Computed values

1. La2NiZn [Amm2]: DFT-HSE06 lowest zone-center optical phonon frequency (negative if imaginary) 45.98 cm⁻¹
2. Al₂InNP₂ [Imm2], -1.5% biaxial strain in the (001) plane: PBEsol on HSE06 bands with spin–orbit coupling isotropic average of the electron mobility at T = 300 K 958.0 cm² V⁻¹ s⁻¹, 300 K electron mobility averaged within the strain plane 852.8 cm² V⁻¹ s⁻¹, out-of-plane component of the electron mobility μn under in-plane strain (300 K) 1168 cm² V⁻¹ s⁻¹, 300 K hole mobility μp, avg. over crystal directions 86.96 cm² V⁻¹ s⁻¹, average μh in the strain plane at 300 K 103.8 cm² V⁻¹ s⁻¹, hole mobility μh normal to the plane of strain at 300 K 53.35 cm² V⁻¹ s⁻¹
3. Nb4Mo [I4/m]: PET-OMAD-S (machine-learned potential) bulk modulus B0 167 GPa
4. chalcopyrite CuInSe₂ [I-42d], -0.8% uniaxial strain along [110]: DFT-HSE06 calculated smallest direct gap 0.748 eV; vs measured: unstrained CuInSe2 (I-42d): band gap 1.0 eV
5. Hf3SSe2Te3 [P3m1], -3% biaxial strain in the (0001) plane: rVV10 D(E) averaged from about 0.2 eV below to about 0.2 eV above EF 0.279 states/eV per atom, average in-plane stress (tensile positive) -3.632 GPa
6. barium aluminum lead oxide (BaAl₂PbO₆) [R-3]: DFT-PBEsol (remark: without LO-TO splitting) highest phonon wavenumber at q = 0 (without LO–TO splitting) 586 cm⁻¹
7. CoNi2In2 [P3m1]: PET-OMat-S (machine-learned potential) atomic volume 16 Å^3/atom
8. tantalum iridium silicide (TaIrSi) [F-43m], -1.5% uniaxial strain along [111]: DFT-HSE06 calculated energy gap 1.4 eV
9. zirconium arsenide (Zr₃As₄) [I-43d]: SG4 atomic volume 19 Å^3/atom
10. ordered Mg₀.₆Zn₀.₄Se [I-4m2]: EV93 hole effective mass (harmonic mean over directions) 0.510 m_0
11. barium gallium silicide (Ba₂Ga₃Si) [P-6m2]: LDA (VWN) D(E) averaged from about 0.2 eV below to about 0.2 eV above EF 0.656 states/eV per atom
12. Pb2TiS3Se3 [P3m1]: r2SCAN+D3(BJ) atomic volume 24 Å^3/atom
13. cesium lithium aluminum chloride (Cs₂LiAlCl₆) [Fm-3m], at 1 GPa: DFT-r2SCAN static k value 14
14. intermetallic RhAg₅ [P4/mmm]: DFT-PBEsol lowest zone-center optical phonon frequency (negative if imaginary) 58.07 cm⁻¹
15. Ge₂Si₂Ti₃V [Pm], on the lattice of ZrTi3Si2Ge2: r2SCAN+D3(BJ) D(E) averaged from about 0.2 eV below to about 0.2 eV above EF 0.615 states/eV per atom
16. CdGaSbSe [R3m]: DFT-HSE06 (remark: without LO-TO splitting) highest phonon wavenumber at q = 0 (without LO–TO splitting) 224 cm⁻¹